DFT results

Task: estimate the DFT (PBEsol) result for Zr3Ga (Pmmn).
Answer: cell volume per atom 20.1 A^3/atom

Task: estimate the SevenNet-0+D3(BJ) (machine-learned potential) result for Sc3LuS4F4 (I4mm) (+2.25% biaxial strain in the (110) plane).
Answer: energy relative to the unstrained structure 6.898 meV atom⁻¹ and mean in-plane stress (negative in compression) 3.338 GPa